Computed values

PBEsol predicts that intermetallic CoPd3 in #123 (+1% biaxial strain in the (001) plane) (remark: doubtful) has a strain energy per atom of 1.621 meV per atom.